Compound; Space group; Functional; Volume per atom [Å³ per atom]
Y₂GeTe₄; Pnma, #62; r2SCAN+rVV10; 32